Calculations on bilayer lanthanum nickelate (No. 139) with r2SCAN yield a heat of formation of -2.76 eV/atom.